Calculated properties

## Ga2Al3SbP4 (Cm)
N12 results
V/N: 21 Å3/atom

## IrBaGe (P2_13)
HSE06 results
N(E) within ~0.4 eV of E_F: 0.513 states/eV per atom

## ordered Sn0.25Si0.75 (Imm2), (010) facet, slab thickness 19.8 Å, H-passivated
HSE06 results
CBM depth below vacuum: 3.8 eV

## arsenopyrite-type FeAsSe, (001) facet, slab thickness = 10.8 Å
HISS results
theoretical bandgap: 1.8 eV
experiment: bulk FeAsSe (arsenopyrite type, P21/c): band gap = 0.6 eV (ceramic, thermal gap, from resistivity at 600-900 K, resistivity vs temperature)

## IrY2Si2 (P4/mbm), (100) facet, slab thickness = 12.9 Å
r²SCAN results
N(E) within ~0.2 eV of E_F: 0.584 states/eV per atom

## SnCd3Pb4Se8 (Pm), point defect v_Se^0 (site 5 of 8), supercell of 32 atoms
HSE06 results
average outward relaxation of the first-neighbor shell around the defect: -0.191 Å
maximum host-atom displacement Δr_max: 0.967 Å

## CuTi3 (P4/mmm), (110) facet, slab thickness = 4.0 Å
HSE06 results
N(E) within ~0.2 eV of E_F: 0.773 states/eV per atom

## Cu3AgPt (I4mm), point defect v_Pt^0, 45-atom cell, μ_i = μ_i(pure element)
r²SCAN results
defect formation energy: 1.5 eV

## C15 TiCo2 (Fd-3m), Mo substituting for Co, 1 in 16
vdW-DF3-opt1 results
N(E) within ~0.4 eV of E_F: 1.352 states/eV per atom

## Ca6YSe8 (I4/mmm), Cd substituting for Ca, 1 in 12
MACE-MPA-0 (machine-learned potential) results
energy of substitution: 3.5 eV

## nickel monosilicide (Pmmn), (110) facet, slab thickness = 8.8 Å
PBEsol results
surface energy γ: 1.2 J/m²

## Cd5MgSTe5 (P3m1), point defect Cd_Te^0 (site 1 of 5), supercell of 36 atoms
r²SCAN results
remark: doubtful: the moment doesn't fit the electron count, so bands are partly filled on this k-mesh
total spin moment per cell: 1.333 μ_B
maximum site-projected spin moment: 0.156 μ_B